First-principles data

BaCuCrTe3 (P21/m)
functional: r2SCAN
lattice constant a: 8.770 Å
lattice constant b: 4.258 Å
lattice constant c: 9.644 Å
density: 6.096 g/cm³
mean distance to the nearest neighbour: 2.822 Å
β of the conventional cell: 105.9 °

cubic WO3, tungsten-site gold, on 1 of 8 sublattice sites
functional: r2SCAN
lattice constant a: 3.799 Å
mean distance from the doped site to its 6 nearest neighbours: 1.944 Å
change in volume per atom: 0.235 %

orthorhombic Zr2Hf6CN7 (Pmmm)
functional: r2SCAN
lattice constant a: 4.551 Å
lattice constant b: 4.553 Å
lattice constant c: 9.132 Å

monoclinic Ga4SrO7 (C2/c), oxygen-site bromine (site 4 of 4), on 1 of 14 sublattice sites
functional: r2SCAN
lattice constant a: 13.86 Å
lattice constant b: 9.423 Å
lattice constant c: 5.735 Å
mean distance from the doped site to its 3 nearest neighbours: 2.703 Å
change in volume per atom: 4.571 %